formula & symmetry & system & method & remark & result \\
\hline
cubic RuAl & #221 & [001](110) slip, under 2% tensile biaxial strain in the plane & PBEsol on r2SCAN geometries & not checked against measurements & γus (normal relaxation only) 1276 mJ/m² \\
hexagonal BN & #186 & γ-line for a rigid shift of 1/3[2-1-10] on the (0001) plane, in the shuffle set & LDA on r2SCAN geometries & not checked against measurements & unstable stacking energy, atoms relaxed laterally as well as along the fault normal 7027 mJ/m² \\
cubic Si & #227 & γ-line for a rigid shift of 1/2[1-10] on the (111) plane, in the shuffle set, with 2×10²⁰ free holes per cm³ & HSE06 on r2SCAN geometries & not checked against measurements; the cell has little or no gap & γus (normal relaxation only) 1890 mJ/m² \\
cubic AlAs & #216 & γ-line for a rigid shift of 1/2[1-10] on the (111) plane, in the shuffle set, with 10×10²⁰ free holes per cm³ & LDA on r2SCAN geometries & not checked against measurements & unstable stacking energy, atoms relaxed laterally as well as along the fault normal 879 mJ/m² \\